Calculated properties

VPtSi (F-43m), on the lattice of VCoSi; GGA-PBEsol; mean nearest-neighbour distance: 2.322 Å; average Pt-site bond length (8 nearest neighbors): 2.322 Å
Ga2Al2N3As (R3m); MACE-MPA-0 (machine-learned potential); atomic volume: 13.4 A^3/atom
HfZr2N3 (Immm); GGA-PBEsol; atomic volume: 11.6 A^3/atom
Ga2PBr (R3m); HSE06@PBE; theoretical minimum direct energy gap: 1.962 eV
GaAlO3 (R-3); PET-MAD-S 1.6+D3(BJ) (machine-learned potential); lowest zone-centre optic mode frequency (negative when imaginary): 185.3 cm-1
InGaO3 (R3c); HSE06@PBE; theoretical E_gap: 3.31 eV [experimental value: InGaO3 (β-Ga2O3 type, C2/m): band gap 3.3 eV (approximate)]
La6AlPb (P4/mmm); PET-OMat-S (machine-learned potential) (remark: without LO-TO splitting); top zone-centre optical mode: 163 cm-1
tetragonal LiYO2; TPSS; enthalpy of formation: -2.99 eV/atom